Computed values

cesium thallium bismuth telluride (Cs2TlBiTe3) (space group P2_13, #198) by r2SCAN+rVV10 → net moment 0.00 μB per atom
hafnium tin nitride (Hf4Sn2N3) (space group P-6m2, #187) by DFT-r2SCAN → net moment 0.00 μB per atom
TeO2 (space group Ia-3, #206) by DFT-HSE06 → calculated band gap 2.34 eV [measured: TeO2 (α, P41212): optical gap 3.75 eV]
W5Ge3 (space group I4/mcm), (321) surface by DFT-r2SCAN → work function 4.52 eV
strontium beryllium arsenide (Sr2BeAs2) (space group Pmmn, #59) by r2SCAN+rVV10 → shear modulus 32 GPa, Young's modulus 79 GPa
intermetallic CaCu3 (space group R-3m, #166) by DFT-r2SCAN → bulk modulus 85 GPa
Cu3O2(O2) (space group P21/c), (11-1) surface by r2SCAN+U+rVV10 → surface energy 1.19 J/m²
LiTlBaMgMoO4(PO4)2(0001) (space group P-3, #147) by band alignment in G0W0 (on r2SCAN's bands) → ionisation energy by G0W0 10.63 eV, electron affinity by G0W0 at the most stable face 5.65 eV